Simulation summary

[r²SCAN] cubic double perovskite Ba2ZnWO6: depth of the hole polaron level = 1.59 eV, E_ST (hole) = 0.47 eV, depth of the self-trapped hole level on O = 1.59 eV
[r²SCAN] orthorhombic Ca2PbO4 (space group No. 55): depth of the hole polaron level = 0.69 eV, E_ST (hole) = 0.21 eV
[r²SCAN] orthorhombic TlF3 (space group No. 62): depth of the hole polaron level = 2.95 eV, E_ST (hole) = 1.221 eV
[r²SCAN] orthorhombic CaZrO3 (space group Pnma): depth of the hole polaron level = 1.87 eV, E_ST (hole) = 0.694 eV
[r2SCAN+rVV10] triclinic SrMo2O5(SeO3)2 (space group No. 2): depth of the hole polaron level = 1.32 eV, E_ST (hole) = 0.486 eV
[r2SCAN+rVV10] HAsO2 (space group Pna21): depth of the hole polaron level = 1.44 eV, E_ST (hole) = 0.247 eV
[r²SCAN] orthorhombic LiMoO2(PO4) (space group No. 33): depth of the hole polaron level = 1.97 eV, E_ST (hole) = 0.771 eV
[r²SCAN] BaPt(AsO4)2 (space group C2/m): depth of the hole polaron level = 0.93 eV, E_ST (hole) = 0.25 eV